DFT results

ordered Hf$_{0.5}$Ti$_{0.5}$Se$_2$ (space group P-4m2, tetragonal) | PET-OMAD-S (machine-learned potential) | lowest Γ-point phonon frequency excluding acoustic modes (imaginary reported as negative) -76.70 cm^-1
KYAg$_8$ (space group C2/m, monoclinic) | PET-OMAD-S (machine-learned potential) | lowest Γ-point phonon frequency excluding acoustic modes (imaginary reported as negative) 39.36 cm^-1
InGaS2, sheet | PET-OMat-S (machine-learned potential) | lowest Γ-point phonon frequency excluding acoustic modes (imaginary reported as negative) 45.20 cm^-1
LiZnP (space group F-43m), on the lattice of LiZnAs | LDA | lowest Γ-point phonon frequency excluding acoustic modes (imaginary reported as negative) 203.2 cm^-1
TiWAl$_6$ (space group P4/mmm, tetragonal) | PET-MAD-S 1.6 (machine-learned potential) | lowest Γ-point phonon frequency excluding acoustic modes (imaginary reported as negative) 131.8 cm^-1
ordered PbZnSe$_{0.5}$S$_{0.5}$Te (space group P3m1, trigonal) | PBE | lowest Γ-point phonon frequency excluding acoustic modes (imaginary reported as negative) -50.32 cm^-1
L12 NiPt3 (space group Pm-3m) | CHGNet 0.3.0 (machine-learned potential) (remark: not the ground state) | lowest Γ-point phonon frequency excluding acoustic modes (imaginary reported as negative) 74.73 cm^-1
Cs2PbSnI6 (space group Pmc21) | PET-OMAD-S+D3(BJ) (machine-learned potential) | lowest Γ-point phonon frequency excluding acoustic modes (imaginary reported as negative) 19.53 cm^-1
tetragonal rutile tin(IV) oxide, +0.8% uniaxial strain parallel to [001] | PBEsol | lowest Γ-point phonon frequency excluding acoustic modes (imaginary reported as negative) 105.5 cm^-1
ordered WSe$_{1.5}$S$_{0.5}$, nanosheet, isotropic in-plane strain of +1% | Stillinger-Weber (force field) | lowest Γ-point phonon frequency excluding acoustic modes (imaginary reported as negative) 119.3 cm^-1
CaHgOS (space group P63mc), +0.8% biaxial strain in the (0001) plane | SevenNet-0 (machine-learned potential) | lowest Γ-point phonon frequency excluding acoustic modes (imaginary reported as negative) 27.81 cm^-1
HfS2, sheet | PET-MAD-S 1.6 (machine-learned potential) | lowest Γ-point phonon frequency excluding acoustic modes (imaginary reported as negative) 163.3 cm^-1
NaNbS2 (space group P63/mmc), -2.25% biaxial strain in the (0001) plane | revPBE | lowest Γ-point phonon frequency excluding acoustic modes (imaginary reported as negative) 50.62 cm^-1
ordered In$_{0.5}$Ga$_{0.5}$S$_{0.5}$Se$_{0.5}$ (space group P-3m1, trigonal) | PBE+D3(BJ) | lowest Γ-point phonon frequency excluding acoustic modes (imaginary reported as negative) 17.81 cm^-1
2H-carborundum (space group P6$_3$mc, hexagonal) | non-SCC DFTB (tight binding) | lowest Γ-point phonon frequency excluding acoustic modes (imaginary reported as negative) 273.9 cm^-1
ordered WS$_{1.75}$Se$_{0.25}$ (space group P3m1, trigonal), biaxial ε$_∥$ = +0.8%, (0001) plane | PBE+D3(BJ) | lowest Γ-point phonon frequency excluding acoustic modes (imaginary reported as negative) 19.29 cm^-1